Simulation summary

Within LDA, the NiAs-type manganese telluride (11-20) surface (8.4-Å-thick slab) (remark: not the ground state) is found to have a work function Φ of 4.86 eV. In experiments on MnTe (P63/mmc), the work function is 5.14 eV (film, UPS).

Within PBE, a (110) slab of SiSe2 (silicon diselenide) (I-42d, #122) (12.1-Å-thick slab) is found to have an average distance from each atom to its closest neighbor of 2.257 Å, a height difference between the highest and lowest nuclei in the film of 12.59 Å and a shortest nearest-neighbor distance of 2.094 Å.

the FeB-type hafnium monosilicide (010) surface (5.6-Å-thick slab) was studied in PBEsol, where its D(E) averaged from about 0.2 eV below to about 0.2 eV above E_F equals 0.391 states/eV per atom.

ordered TaMoS2.5Te1.5 (Cm, #8) was studied in vdW-DF-C09 (remark: doubtful), where its D(E) averaged from about 0.4 eV below to about 0.4 eV above E_F equals 0.456 states/eV per atom.

Within GFN1-xTB (tight binding), SiC (I-4m2) (under +1% of biaxial strain in the (001) plane) is found to have a calculated max. energy gap near E_F of 1.859 eV and a calculated energy separation between the highest filled and lowest empty states of 1.859 eV. In the lab, unstrained SiC (4H) shows a band gap of 3.2 eV (approximate value).

Within PBE, the (010) surface of TiSi (Cmmm) (4.1 Å film) is found to have a D(E) averaged from about 0.2 eV below to about 0.2 eV above E_F of 0.539 states/eV per atom.

Within PBE+D3(BJ), a neutral Se antisite on the W site (SeW) (site 2 of 4) in ordered WSe1.25Te0.75 (P3m1, #156) (supercell of 36 atoms) is found to have an average outward displacement of the defect's nearest neighbors of 0.171 Å and a largest displacement magnitude among host-lattice atoms of 0.337 Å.

Within PBE, the RuCoSi4 (110) surface (C2/m, #12) (7.1-Å-thick slab) is found to have a work function Φ of 4.82 eV.

Hf replacing Zr (HfZr) in ordered Zr0.5Ti0.5Si (Pmn2_1, #31) (-3% biaxial strain in the (001) plane (indexed on the ordered cell), 25% Hf doping) was studied in PBE, where its cell length a equals 3.616 Å, its cell length b equals 6.568 Å, its c equals 5.254 Å, its average bond length at the dopant site (7 nearest neighbors) equals 2.738 Å and its atomic volume change ΔΩ/Ω_0 equals -0.228 %.

Ti5NbN6 (C2/m, #12) was studied in PBE, where its D(E) averaged from about 0.4 eV below to about 0.4 eV above E_F equals 0.413 states/eV per atom.

Within PBE+D3(BJ), ordered HfTe1.5S1.5 (Pm, #6) is found to have an average spacing between adjacent layers of 9.381 Å.

The (010) surface of CdZn3O4 (Cm) (8.3 Å film) was studied in MACE-MPA-0 (machine-learned potential), where its surface energy γ equals 0.75 J m⁻².

the cesium tin(IV) iodide double perovskite (111) surface (13.3-Å-thick slab) was studied in HSE03, where its CBM depth below vacuum equals 5.26 eV.

HfThSi2O8 (I-4m2, #119) was studied in HSE06, where its calculated bandgap energy equals 6.47 eV.

Ca2Mg4AsN3 (Cm, #8) was studied in PET-MAD-S 1.6 (machine-learned potential), where its mean atomic volume equals 15.6 Å^3/atom.

the MgPb (100) surface (Pmma, #51) (10.7-Å-thick slab) was studied in PET-MAD-S 1.6 (machine-learned potential) (remark: doubtful), where its surface energy γ equals 0.37 J m⁻².